Simulation summary

Q: What does PET-OMat-S (machine-learned potential) give for LiB3S5 [P1, No. 1]?
A: The formation energy is -0.56 eV/atom.

Q: What does PBEsol give for VPt5 [P4/mmm, No. 123]?
A: The formation energy is -0.27 eV/atom.

Task: estimate the MACE-MPA-0 (machine-learned potential) result for Ta2Ni2Zn3 [C2/m, No. 12].
Answer: formation energy -0.12 eV/atom

Task: estimate the SCAN+rVV10 result for CaLaAuCd [F-43m, No. 216].
Answer: formation energy -0.70 eV/atom